Calculated properties

Task: estimate the PET-MAD-S 1.6 (machine-learned potential) result for HgPbTe$_2$ in R$\bar{3}$m, #166.
Answer: min. optical phonon freq. at Γ (imag. as negative) 35.15 cm-1

Task: estimate the PBEsol result for ordered In$_{0.5}$Ga$_{0.5}$N in Cm, #8 (under uniaxial strain of -1.5% in the [001] direction).
Answer: a-axis lattice constant 12.32 Å, unit cell dimension b 3.366 Å, c-axis length 5.753 Å, mass density 6.662 g/cm3, ⟨d$_{NN}$⟩ 1.995 Å and shortest center-to-vertex distance in the In coordination polyhedron 2.104 Å

Task: estimate the PBE+U result for Al$_2$MnO$_6$Sc in Pc, #7.
Answer: a-axis lattice constant 5.371 Å, unit cell dimension b 5.052 Å, c-axis length 7.470 Å and β (conventional cell) 96.10 degrees

Q: What does PBEsol give for WSiC2 in P3m1 (at 4 GPa)?
A: The ΔV/V$_0$ is -1.603 %.

Task: estimate the PBEsol result for Al$_2$LaO$_6$Y in I$\bar{4}$2m, #121 (under uniaxial strain of -1.2% in the [100] direction).
Answer: mean atomic volume 10.4 Å3/atom

Task: estimate the rev-vdW-DF2 result for CuNi3O4 in Fmmm.
Answer: formation energy -0.68 eV/atom

Task: estimate the PBE result for a sheet of SbP (+1.5% biaxial strain in its plane) (remark: doubtful).
Answer: ionization energy 4.45 eV

Q: What does WC give for In$_3$LiPt$_2$ in R3m, #160?
A: The computed E$_{gap}$ is 0.00 eV.